CuLu₂O₄ [I4/mmm] | r2SCAN+U with independent particles and r2SCAN+U's gap | variation of the optical absorption onset with polarisation 2.89 eV | ion-clamped dielectric constant within the independent-particle approximation (IPA) 5.55 | optical absorption coefficient α at 589 nm 30.78 per μm
MoFeO₃ [C2/m] | r2SCAN+U with independent particles and r2SCAN+U's gap | variation of the optical absorption onset with polarisation 0.14 eV | optical absorption coefficient α at 589 nm 13.69 per μm | theoretical maximum solar cell efficiency for a film 30 nm thick 10.0 %
MnFe2CrO6 [P1] | r2SCAN+U with independent particles and r2SCAN+U's gap | variation of the optical absorption onset with polarisation 0.25 eV | ion-clamped dielectric constant within the independent-particle approximation (IPA) 7.28 | optical absorption coefficient α at 589 nm 12.71 per μm | theoretical maximum solar cell efficiency for a film 30 nm thick 6.8 %
Mg2Zn5Al2O14H14Br4Cl2F4 [P1] | r2SCAN+rVV10 with independent particles and HSE06's gap | variation of the optical absorption onset with polarisation 2.54 eV | ion-clamped dielectric constant within the independent-particle approximation (IPA) 3.10 | theoretical maximum solar cell efficiency for a film 500 nm thick 0.8 %